r2SCAN+rVV10 run on La-doped polar orthorhombic ZrO₂ (Pca2₁) with La on 12.5% of cation sites and charge-compensating vacancies on 3.12% of O sites, polar-phase (001) in-plane lattice, ε_∥ = -2%, this phase in its lowest-energy epitaxial orientation, single quasirandom Zr₂₈La₄O₆₂ supercell (remark: not checked against measurements; the best-oriented polar phase is strongly distorted) finished: energy difference ΔE w.r.t. the monoclinic (m) film = -43.5 meV per formula unit
LDA run on antipolar o-ZrO₂ (Pbca) with 12.5% Al cation substitution compensated by 3.12% vacancies on the O sublattice, polar-phase (001) in-plane lattice, ε_∥ = +2%, this phase in its lowest-energy epitaxial orientation, single quasirandom Zr₂₈Al₄O₆₂ supercell (remark: not checked against measurements) finished: energy difference ΔE w.r.t. the monoclinic (m) film = 79.5 meV per formula unit